Task: estimate the DFT (r2SCAN) result for orthorhombic Sr<sub>6</sub>Ag<sub>5</sub>Au in Cmmm.
Answer: mean imaginary dielectric constant ε₂ due to interband transitions at wavelengths of 800 to 2500 nm 3.0

Task: estimate the DFT (r2SCAN) result for tetragonal Ca<sub>5</sub>PtAg<sub>4</sub> in P4/mmm.
Answer: mean imaginary dielectric constant ε₂ due to interband transitions at wavelengths of 800 to 2500 nm 9.4

Q: What does DFT (r2SCAN) give for hexagonal Zr<sub>6</sub>NiSn<sub>2</sub> in P-62m?
A: The mean imaginary dielectric constant ε₂ due to interband transitions at wavelengths of 800 to 2500 nm is 30.

Q: What does DFT (r2SCAN) give for BaRhBN in P4/nmm?
A: The mean imaginary dielectric constant ε₂ due to interband transitions at wavelengths of 800 to 2500 nm is 7.8.

Task: estimate the DFT (r2SCAN) result for tetragonal La<sub>2</sub>Rh<sub>4</sub>AuAs<sub>3</sub> in P-4m2.
Answer: mean imaginary dielectric constant ε₂ due to interband transitions at wavelengths of 800 to 2500 nm 33

Task: estimate the DFT (r2SCAN) result for monoclinic Sr<sub>2</sub>Pd<sub>6</sub>GaSn in C2/m.
Answer: mean imaginary dielectric constant ε₂ due to interband transitions at wavelengths of 800 to 2500 nm 26

Q: What does DFT (r2SCAN) give for hexagonal La<sub>2</sub>Pd<sub>2</sub>SiP in P-6m2?
A: The mean imaginary dielectric constant ε₂ due to interband transitions at wavelengths of 800 to 2500 nm is 25.

Q: What does DFT (r2SCAN) give for Fe6ZnGe6 in P6/mmm?
A: The mean imaginary dielectric constant ε₂ due to interband transitions at wavelengths of 800 to 2500 nm is 46.

Q: What does DFT (r2SCAN) give for V2CoB2 in P4/mbm?
A: The mean imaginary dielectric constant ε₂ due to interband transitions at wavelengths of 800 to 2500 nm is 34.

Q: What does DFT (r2SCAN) give for LaIr6Ge4 in P-6m2?
A: The mean imaginary dielectric constant ε₂ due to interband transitions at wavelengths of 800 to 2500 nm is 28.

Task: estimate the DFT (r2SCAN) result for orthorhombic Ti<sub>4</sub>C<sub>2</sub>P in Cmcm.
Answer: mean imaginary dielectric constant ε₂ due to interband transitions at wavelengths of 800 to 2500 nm 36

Task: estimate the DFT (r2SCAN) result for HfTiCSe in P-6m2.
Answer: mean imaginary dielectric constant ε₂ due to interband transitions at wavelengths of 800 to 2500 nm 33

Q: What does DFT (r2SCAN) give for ScHf4Se8 in R-3m?
A: The mean imaginary dielectric constant ε₂ due to interband transitions at wavelengths of 800 to 2500 nm is 4.4.

Task: estimate the DFT (r2SCAN) result for AgAu2Zn in Imm2.
Answer: mean imaginary dielectric constant ε₂ due to interband transitions at wavelengths of 800 to 2500 nm 29

Q: What does DFT (r2SCAN) give for tetragonal LaPd<sub>2</sub>BiSb in P4/nmm?
A: The mean imaginary dielectric constant ε₂ due to interband transitions at wavelengths of 800 to 2500 nm is 30.

Q: What does DFT (r2SCAN) give for ScNb4Mn5 in P4/mmm?
A: The mean imaginary dielectric constant ε₂ due to interband transitions at wavelengths of 800 to 2500 nm is 40.